| Crystal | Space group | experimental value | Functional | Remark | Formation energy [eV/atom] |
|---|---|---|---|---|---|
| GeF2 | P212121 | formation enthalpy -157.3 kcal/mol (single crystal, 298 K, fluorine bomb calorimetry) | rev-vdW-DF2 | - | -2.2 |
| B6P | R-3m, no. 166 | formation enthalpy -129.7 kJ/mol (298 K, from white phosphorus; uncertainty up to 25 kcal/mol; assumed Debye temperature used, vapour equilibrium) | MACE-MPA-0 (machine-learned potential) | - | -0.2 |
| PbTiCSn | P3m1, no. 156 | - | DFT (LDA) | doubtful: it includes the strain energy of another functional's geometry | 0.4 |
| CoV2O3F6 | C2 | - | PBE+U | - | -2.5 |
| Ru4PbSi3 | R3, no. 146 | - | DFT (PBE) | - | -0.2 |
| ordered Ge2.5Si0.5N4 | R-3m, no. 166 | - | DFT (PBE) | doubtful: it includes the strain energy of another functional's geometry | -0.1 |
| HfSnO4 | P21/m, no. 11 | - | DFT (PBE) | - | -2.5 |
| ordered Sn0.5Si0.5Se2 | C2, no. 5 | - | PBE+D3 | doubtful: it includes the strain energy of another functional's geometry | -0.3 |
| HfGe2 | Fddd, no. 70 | - | DFT (PBE) | doubtful: it includes the strain energy of another functional's geometry | -0.5 |
| CuIn | Pm-3m, no. 221 | - | r2SCAN+D3(BJ) | doubtful: it includes the strain energy of another functional's geometry | 0.2 |
| Mg3CdZn2Se6 | P3m1 | - | DFT (PBEsol) | - | -0.9 |
| SbFeO2S | Pmm2, no. 25 | - | rev-vdW-DF2 | - | -0.7 |
| ordered WSe0.75Te1.25 | P3m1, no. 156 | - | PET-OMat-S (machine-learned potential) | doubtful: it includes the strain energy of another functional's geometry | -0.2 |
| double perovskite Ba2NaReO6 | - | - | DFT (PBE) | - | -2.3 |
| CsMnTiF7 | Cmcm, no. 63 | - | PBE+U | - | -3.4 |
| ordered Si0.25Ge0.75 | P-4m2, no. 115 | - | DFT (PBEsol) | - | 0.0 |